Q: What does MACE-MPA-0 (machine-learned potential) give for PdAuAg2Ga6 (P2)?
A: The lowest zone-center optical phonon frequency (negative if imaginary) is 32.63 cm^-1.

Q: What does DFT (r2SCAN) give for yttrium orthotantalate (YTaO4) (P-4m2, no. 115) (at a pressure of 10 GPa)?
A: The lowest zone-center optical phonon frequency (negative if imaginary) is -150.1 cm^-1.

Q: What does hybrid DFT (HSE06) give for CoNi2Sn3 (P-3m1, no. 164) (remark: doubtful: it relaxed to a cell whose proportions differ from the given one's by over 8%)?
A: The lowest zone-center optical phonon frequency (negative if imaginary) is 71.78 cm^-1.

Q: What does r2SCAN+D3(BJ) give for C10H2CuF12O4 (P-1, no. 2) (at a pressure of 3 GPa)?
A: The lowest zone-center optical phonon frequency (negative if imaginary) is 43.50 cm^-1.